Simulation summary

* Cu$_{2}$Al$_{3}$ (space group P$\bar{3}$m1), (11$\bar{2}$0)-oriented surface: r2SCAN meta-GGA E$_{surf}$ 1.08 J/m2
* Nb$_{3}$S$_{4}$ (space group P6$_{3}$/m), (12$\bar{3}$0)-oriented surface: r2SCAN meta-GGA E$_{surf}$ 0.94 J/m2
* CaNi$_{2}$Al$_{5}$ (space group Immm), (103)-oriented surface, NSP calculation: r2SCAN meta-GGA E$_{surf}$ 1.35 J/m2
* Ta$_{4}$Nb$_{4}$Ru (space group C2/m), (110)-oriented surface: r2SCAN meta-GGA E$_{surf}$ 2.83 J/m2
* Hf5Zr2N2 (space group C2/m), (401) surface: DFT (PBEsol) E$_{surf}$ 1.72 J/m2
* Sr8Ga16S31 (space group P1), (20-3) surface: r2SCAN meta-GGA E$_{surf}$ 0.47 J/m2
* AgCdGaSe$_{3}$ (space group I$\bar{4}$2d), (105)-oriented surface: r2SCAN meta-GGA E$_{surf}$ 0.37 J/m2
* La$_{12}$Ga$_{20}$O$_{47}$S (space group P1), ($\bar{1}$11)-oriented surface: r2SCAN meta-GGA (remark: may be polar) E$_{surf}$ 1.62 J/m2
* TaRu$_{5}$ (space group P$\bar{6}$2m), (10$\bar{1}$0)-oriented surface: DFT-LDA E$_{surf}$ 3.44 J/m2
* Tl$_{2}$Hg$_{5}$Te$_{8}$ (space group I$\bar{4}$m2), (114)-oriented surface: r2SCAN+rVV10 E$_{surf}$ 0.36 J/m2
* RbCuTe$_{2}$ (space group P4/nmm), (100)-oriented surface: r2SCAN+rVV10 E$_{surf}$ 0.42 J/m2
* YIrSi (space group P2$_{1}$3), (201)-oriented surface: r2SCAN meta-GGA E$_{surf}$ 1.68 J/m2